Simulation summary

- hexagonal WC in #187, isolated 0.71 nm thick (0001) slab, 5 atomic layers, W-terminated on both sides, ordered O adlayer of 6.8 atoms/nm² on the top surface: DFT-r2SCAN density of states at the Fermi level (per atom of the conductor) 0.210 states/(eV atom)